Calculations on the (10-10) surface plane of hexagonal Ni6Ge2Si (P-62m, No. 189) (film thickness 5.6 Å) with HSE12s yield a calculated VBM–CBM gap of 0.0 eV.
Calculations on substitutional In on the Al site (In_Al) in hexagonal La-Ga-Al compound LaGaAl (P63/mmc, No. 194) (1 in every 8 substituted) with r2SCAN yield an electronic DOS in a window of about ±0.4 eV centered on the Fermi energy of 0.533 states/eV per atom.
With HSE12, we obtain for Pd substituting for Ir (site 4 of 4) in VIr8Ni2 (P-1) (1 in 24) an electronic DOS in a window of about ±0.4 eV centered on the Fermi energy of 0.601 states/eV per atom.
Calculations on CsCl-type YbCd with r2SCAN yield a length of lattice vector a of 3.743 Å. When YbCd (Pm-3m) is measured, a = 3.809 Å (CsCl type, 298 K).
With r2SCAN+rVV10, we obtain for a neutral Mo vacancy (V_Mo) (next to 2 S, 2 Se and 2 Te) in triclinic Mo4SSe3Te4 (P1, No. 1) (24-atom host supercell) an average outward relaxation of the first-neighbor shell around the defect of 0.024 Å and a largest atomic shift in the host crystal of 0.516 Å.
With HSE12s+SOC, we obtain for the (100) surface plane of tetragonal Sr-Sc-Pd-Al compound SrScPd2Al (I-4m2, No. 119) (film thickness 4.3 Å) a calculated VBM–CBM gap of 0.0 eV.
Calculations on a substitutional Be dopant (Be_Sn) in diamond cubic Sn (1 in every 32 substituted) with SG4 (remark: doubtful: it includes the strain energy of another functional's geometry) yield a substitution energy of 1.0 eV.
With optB88-vdW, we obtain for the (101) surface plane of tetragonal La-Y-Ag compound La5YAg4 (P4/mmm, No. 123) (film thickness 11.0 Å) (remark: doubtful: it includes the strain energy of another functional's geometry) a specific surface energy of 1.1 J/m^2.
With PET-OMAD-S (machine-learned potential), we obtain for triclinic Sc2Mo2BC2 (P1, No. 1) an enthalpy of formation of -0.4 eV per atom.
With r2SCAN+SOC, we obtain for the (110) surface plane of tetragonal Zr-Ti-Au compound Zr2TiAu (P4/mmm, No. 123) (film thickness 6.6 Å) (remark: doubtful: it includes the strain energy of another functional's geometry) a specific surface energy of 1.7 J/m^2.
With revTPSS, we obtain for a neutral P vacancy (V_P) in cubic protactinium phosphide Pa3P4 (I-43d, No. 220) (supercell of 28 atoms, under protactinium-rich conditions) (remark: doubtful: it includes the strain energy of another functional's geometry) an energy of formation of 1.1 eV.
With r2SCAN+SOC, we obtain for the (100) surface of BaMgS2 (Pnma) (7.1 Å film) a calculated smallest valence-to-conduction band gap at the same k-point of 1.990 eV.
Calculations on substitutional Ag on the Rh site (Ag_Rh) in orthorhombic La-Rh-Au compound La5Rh2Au (Fmmm, No. 69) (1 in every 8 substituted) with HSE06 yield an electronic DOS in a window of about ±0.4 eV centered on the Fermi energy of 0.875 states/eV per atom.
With LDA, we obtain for tetragonal ZnAl2SiAs4 (I-42m, No. 121) an elastic stiffness c33 of 116.6 GPa, an elastic stiffness c44 of 57.67 GPa, a νH of 0.256, an isotropic aggregate VP of 5.625 km/s, a polycrystalline transverse sound velocity of 3.220 km/s and a Debye characteristic temperature from elastic data of 382.5 K.
Calculations on a (100)-oriented film of strontium copper oxide SrCuO2 (ca. 9 Å thick, outermost copper exchanged for nickel) with optB88-vdW yield an electronic DOS in a window of about ±0.2 eV centered on the Fermi energy of 0.354 states/eV per atom, a spin polarisation near the Fermi level of -37.58 % and a largest atomic spin magnetic moment of 0.541 μB.
With HSE06, we obtain for Ru2Cl5I (Amm2) (remark: doubtful: a missing or small moment may come from starting with too little spin, or none) an electronic DOS in a window of about ±0.4 eV centered on the Fermi energy of 0.413 states/eV per atom.
Calculations on substitutional In on the Al site (In_Al) (site 2 of 3) in orthorhombic La-Au-Ag-Al compound La2Au3AgAl4 (C222, No. 21) (1 in every 12 substituted) with HSE06 yield an electronic DOS in a window of about ±0.4 eV centered on the Fermi energy of 0.428 states/eV per atom.
With r2SCAN+rVV10, we obtain for the (110) surface plane of tetragonal Ru-Fe-Ir compound Ru4FeIr4 (I4/mmm, No. 139) (film thickness 11.3 Å) (remark: doubtful: it includes the strain energy of another functional's geometry) a specific surface energy of 3.7 J/m^2.
Calculations on the (11-20) surface plane of hexagonal Ca3SeC3 (P-6m2, No. 187) (film thickness 10.1 Å) with WC yield an ionization potential (IP) of 3.3 eV.
With HISS, we obtain for Nb substituting for U in UB2 (P6/mmm) (1 in 12) an electronic DOS in a window of about ±0.4 eV centered on the Fermi energy of 0.392 states/eV per atom.
Calculations on monoclinic copper molybdenum oxide Cu2MoO5 (C2/m, No. 12) with r2SCAN yield a mean nearest-neighbour (NN) distance of molybdenum for a coordination number of 4 of 1.776 Å.
With PET-OMat-S (machine-learned potential), we obtain for a neutral Fe antisite on the Ni site (Fe_Ni) in tetragonal Fe-Pt-Ni compound Fe9Pt2Ni (P4/mmm, No. 123) (vs. pure elements, 48 atoms/cell) an energy of formation of 0.3 eV.
With LDA, we obtain for tetragonal Rh-Ni-Al compound Rh2NiAl3 (P4/mmm, No. 123) (remark: doubtful: it includes the strain energy of another functional's geometry) an enthalpy of formation of -0.9 eV per atom.
Calculations on a neutral Rh-on-Ga antisite (5-fold site) in La2Rh4Ga3Al (P-4m2) (30-atom cell) with HISS yield an electronic DOS in a window of about ±0.4 eV centered on the Fermi energy of 0.407 states/eV per atom.